Computed values

Compound  Case  Method  Remark  Result
Sc-doped InSb (F-43m, 4.5×10²⁰ cm⁻³, 3.12% of In sites substituted)  neutral dopants in a periodic supercell, undoped r2SCAN+rVV10 lattice parameters  r²SCAN  not checked against measurements  mean Δa/a_0 (free cell) 0.034 %; Δa/a per unit doping concentration 0.76 Å³; calculated band gap change due to dopant-induced lattice strain alone -0.006 eV
clean (111) surface of iridium  band of the symmetric C-H stretch of CH3 bonded to C (2 modes per cell) at the reacting site after the step ZnEt* → Zn* + Et* (earlier: ZnEt2 dissociates at its bond to Et), slab model with a cell area of 1.0 nm²  PBEsol  such values missed their lab check in r2SCAN+rVV10; the product may have lower forms  harmonic band position averaged over modes with intensities as weights 2850 cm⁻¹